| Formula | Symmetry | Functional | Colour CIELAB (L*) | Colour CIELAB (a*) | Colour CIELAB (b*) | Colour CIELAB (C*) |
|---|---|---|---|---|---|---|
| Al2ZnMgSc4 | R-3m | DFT (r2SCAN) | 80 | 0.00 | 2 | 2 |
| AgPd3Zr8 | P4/mmm | DFT (r2SCAN) | 82 | 2 | 0.00 | 2 |
| Pt2Ba3 | P-3m1 | DFT (r2SCAN) | 61 | -6 | -13 | 14 |
| Mg4ZnIn7 | P-3m1 | DFT (r2SCAN) | 94 | 0.00 | -1 | 1 |